Simulation summary

GGA-PBEsol run on Ga3AlN3As (Pm), Hg substituting for Ga (site 4 of 6), 1 in 12 finished: density of states within about 0.4 eV of the Fermi level = 0.050 states/eV per atom
r²SCAN run on tetragonal Fe₇PtNi₆ (#123) finished: density of states within about 0.4 eV of the Fermi level = 0.625 states/eV per atom, spin polarisation near the Fermi level = -55.04 %, largest spin moment on one atom = 2.940 μB
GGA-PBEsol run on Pd2Sn (P-62m), neutral Sn vacancy (9-fold site), 27-atom cell finished: density of states within about 0.4 eV of the Fermi level = 0.419 states/eV per atom
GGA-PBEsol run on Hf4TaNb3N8 (Pm), neutral Hf vacancy (site 2 of 4), 32-atom cell finished: density of states within about 0.4 eV of the Fermi level = 0.342 states/eV per atom
DFT-LDA run on Ti2CoNi2Si4 (P3m1), neutral Ni-on-Co antisite, 36-atom cell finished: density of states within about 0.4 eV of the Fermi level = 0.308 states/eV per atom
HSEsol run on tetragonal Hf₅Fe₂Au (#140), neutral V(Hf) defect (14-fold site), 32-atom cell finished: density of states within about 0.4 eV of the Fermi level = 0.605 states/eV per atom
HSE06+D3(BJ) run on 2H-niobium diselenide, Te(Se) defect, 1 in 16 (remark: doubtful: the cells may differ in a second way, such as a distortion that only some of them made, so their differences needn't come from the stated change) finished: density of states within about 0.4 eV of the Fermi level = 0.489 states/eV per atom
DFT-LDA run on γ''-iron mononitride finished: density of states within about 0.4 eV of the Fermi level = 0.697 states/eV per atom
r²SCAN run on tetragonal Ni₆Sb (#123), neutral Ni(Sb) defect, 28-atom cell finished: density of states within about 0.4 eV of the Fermi level = 1.031 states/eV per atom, spin polarisation near the Fermi level = -62.50 %, net spin moment of the cell = 14.69 μB, largest spin moment on one atom = 0.914 μB
r²SCAN+SOC run on Ta2PdSe6 (C2/m), neutral Pd-on-Se antisite (site 3 of 3), 27-atom cell (remark: doubtful: the average over energy may be far from the value at the Fermi level itself, and can even change the other way) finished: density of states within about 0.4 eV of the Fermi level = 0.190 states/eV per atom
r²SCAN run on tetragonal Ti₂Pt₉Ge (#123), neutral V(Ti) defect, 24-atom cell finished: density of states within about 0.4 eV of the Fermi level = 0.527 states/eV per atom
DFT-LDA run on orthorhombic TaAl₂ (#62), neutral V(Al) defect (site 1 of 2), 24-atom cell finished: density of states within about 0.4 eV of the Fermi level = 0.385 states/eV per atom
DFT-LDA run on Co4Si5 (P21/m) finished: density of states within about 0.4 eV of the Fermi level = 0.370 states/eV per atom
HSE run on hexagonal Zr₅Ge₃ (#193), Sr(Zr) defect (8-fold site), 1 in 20 finished: density of states within about 0.4 eV of the Fermi level = 0.389 states/eV per atom
r²SCAN run on tetragonal BaMg₂Si₂ (#139), La(Ba) defect, 1 in 5 finished: density of states within about 0.4 eV of the Fermi level = 0.302 states/eV per atom
HSEsol run on Ti4Co7Ge6 (Im-3m) finished: density of states within about 0.4 eV of the Fermi level = 0.575 states/eV per atom
r²SCAN+D3(BJ) run on triclinic Y₆Ge₂SbSe₃ (#2), neutral Sb(Y) defect (next to 1 Ge, 2 Sb and 3 Se), 36-atom cell finished: density of states within about 0.4 eV of the Fermi level = 0.206 states/eV per atom
DFT-LDA run on monoclinic CoNi₃Ge₄ (#6) finished: density of states within about 0.4 eV of the Fermi level = 0.375 states/eV per atom
DFT-LDA run on tetragonal BaMgIn₃ (#119) finished: density of states within about 0.4 eV of the Fermi level = 0.349 states/eV per atom
GGA-PBEsol run on hexagonal Ti₅Sn₃ (#193), Y(Ti) defect (15-fold site), 1 in 20 finished: density of states within about 0.4 eV of the Fermi level = 0.896 states/eV per atom
GGA-PBEsol run on tetragonal Ni₂AlO₄ (#141), neutral V(Al) defect, 28-atom cell finished: density of states within about 0.4 eV of the Fermi level = 0.445 states/eV per atom, spin polarisation near the Fermi level = 87.10 %, net spin moment of the cell = 9 μB, largest spin moment on one atom = 0.897 μB
optB88-vdW run on trigonal Ta₂W₄CN₅ (#156) finished: density of states within about 0.4 eV of the Fermi level = 0.344 states/eV per atom
r²SCAN run on LuScFe4C4 (F222) finished: density of states within about 0.4 eV of the Fermi level = 0.570 states/eV per atom
r²SCAN run on ReB2-type WB2 (P63/mmc) finished: density of states within about 0.4 eV of the Fermi level = 0.123 states/eV per atom
r²SCAN run on monoclinic Ba₂GaTe₄ (#11) (remark: doubtful) finished: density of states within about 0.4 eV of the Fermi level = 0.035 states/eV per atom
WC run on cubic Laves phase YCo₂ (#227), Sr(Y) defect, 25% Sr finished: density of states within about 0.4 eV of the Fermi level = 1.281 states/eV per atom, spin polarisation near the Fermi level = -48.32 %, net spin moment of the cell = 7.121 μB, largest spin moment on one atom = 1.065 μB
r²SCAN run on ZrPt6Ag (P4/mmm), neutral Pt vacancy (next to 4 Ag and 8 Pt), 32-atom cell finished: density of states within about 0.4 eV of the Fermi level = 0.744 states/eV per atom
DFT-LDA run on cubic PdAl₂ (#225) finished: density of states within about 0.4 eV of the Fermi level = 0.390 states/eV per atom
GGA-PBEsol run on monoclinic LaY₅Sb₆ (#12), Sr(Y) defect (site 3 of 3), 1 in 15 finished: density of states within about 0.4 eV of the Fermi level = 0.224 states/eV per atom
r²SCAN run on tetragonal Ag₆InSb (#123), neutral V(Sb) defect, 32-atom cell finished: density of states within about 0.4 eV of the Fermi level = 0.264 states/eV per atom
HSE03 run on rhombohedral La₆SnO₁₂ (#148) finished: density of states within about 0.4 eV of the Fermi level = 0.852 states/eV per atom
DFT-LDA run on cubic Mg₂LaAg (#216) finished: density of states within about 0.4 eV of the Fermi level = 0.613 states/eV per atom